Computed values

TaCoNi2 (Pmmn) by r2SCAN => DOS at EF 0.39 per eV per atom
Bi2Sn4Se7 (C2/m) by r2SCAN+rVV10 => Bi 6s contribution to N(EF) in states per eV per Bi atom 0.002, Bi 6p contribution to N(EF) in states per eV per Bi atom 0.12, Sn 5s contribution to N(EF) in states per eV per Sn atom 0.030, Sn 5p contribution to N(EF) in states per eV per Sn atom 0.024, Se 4p contribution to N(EF) in states per eV per Se atom 0.036
TiV2Mo5 (I4/mmm) by r2SCAN => C11 387 GPa, C12 159 GPa, C13 159 GPa, C33 384 GPa, C44 47.0 GPa, C66 49.6 GPa
Ti5O2 (C2/c, monoclinic) by r2SCAN (remark: metallic, and in good metals electrons carry most of the heat) => Pugh ratio (K/G) 1.99, speed of longitudinal sound waves 7.70 km/s, transverse acoustic velocity 4.22 km/s, mean acoustic wave velocity 4.71 km/s, Debye temperature (ΘD) 597 K, minimum lattice thermal conductivity κ_min 1.6 W/mK
Y2Ag2In3 (C2/m, monoclinic) by r2SCAN => ΔEf -0.42 eV/atom
Nb3Br8 (R-3m) by r2SCAN+rVV10 => electron effective mass 7.20 m_e
Yb2SiS4 (P2_1/m, monoclinic) by HSE06 => calculated minimum direct energy gap 2.02 eV, calculated band-gap energy (incl. SOC) 1.41 eV, calculated smallest same-k valence-to-conduction gap with SOC 1.42 eV
Gd2NBr3 (P-1) by r2SCAN+rVV10 => me* at 13° from the (100) plane normal 4.5 m_e, electron mass 7° off the c-axis 10 m_e, electron effective mass at 7° from the normal to the ac plane 20 m_e
Fe2Co5Pt5 (C2/m, monoclinic) by r2SCAN => Fe 3d contribution to N(EF) in states per eV per Fe atom 0.50, Co 3d contribution to N(EF) in states per eV per Co atom 0.79, Pt 5d contribution to N(EF) in states per eV per Pt atom 0.31
K2TlNpBr6 (P2_1/c, monoclinic) by HSE06 => calculated minimum direct energy gap 3.72 eV
BaCaSn (Pnma, orthorhombic) by HSE06 => calculated minimum direct energy gap 0.69 eV, calculated band-gap energy (incl. SOC) 0.58 eV, calculated smallest same-k valence-to-conduction gap with SOC 0.61 eV
SmTiO3Cl (C2/m, monoclinic) by r2SCAN => EFG Vzz (Ti) 4.57 ×10²¹ V/m², quadrupole asymmetry parameter for titanium 0.34, magnitude of e²qQ/h at the Ti site 27.3 MHz, highest Ti NQR frequency 5.78 MHz, EFG Vzz (Cl) 1.00 ×10²¹ V/m², quadrupole asymmetry parameter for chlorine 0.99